DFT results

According to r2SCAN meta-GGA, Re at the Σ11 (332)[1-10] symmetric tilt grain boundary in bcc Mo (one Mo atom replaced by solute per 0.93 nm² of GB, 0.7 Å from the boundary plane) (remark: this method missed its lab check) has an impurity segregation energy with respect to the substitutional position in bulk Mo (negative = attractive) of -0.51 eV.